TlPaO3 (space group Pm-3m) by r2SCANh, of the electrons alone, at long wavelengths → birefringence 0.000, refractive index 2.287
NaAl(CN2)2 (space group Pbcn) by B3LYP, of the electrons alone, at long wavelengths → birefringence 0.443, refractive index 1.790